{"formula": "GaAl₄As₅", "sg": "R3m", "xc": "DFT (PBEsol)", "K0 [GPa]": 72}
{"formula": "SbSeS", "sg": "Cm", "xc": "r²SCAN+rVV10", "remark": "doubtful: it includes the strain energy of another functional's geometry", "SbSe₂–SbS₂ mixing energy (C2/m endmembers as reference) [meV/atom]": 9.789}
{"formula": "PbWO₃", "sg": "Pm-3m", "xc": "AM05", "D(E) averaged from about 0.4 eV below to about 0.4 eV above EF [states/eV per atom]": 0.404}
{"formula": "GaIn₃P₃Sb", "sg": "Cm", "xc": "r2SCAN meta-GGA", "remark": "without LO-TO splitting", "maximum zone-center phonon frequency (no LO-TO splitting) [cm^-1]": 311}